Compound	Functional	Remark	Shortest bond from adsorbate Si to surface Ti [Å]	Shortest bond from adsorbate Si to surface Si [Å]	Shortest bond from adsorbate H to surface Ti [Å]	Shortest bond from adsorbate H to surface Si [Å]	Longest Cl-Si bond length within the adsorbate [Å]	Longest Si-H bond length within the adsorbate [Å]
SiH2Cl2 on Si-terminated C54-TiSi2(111)	rev-vdW-DF2	some starts fell apart, so it may be short-lived	2.69	2.77	1.81	1.89	2.12	1.76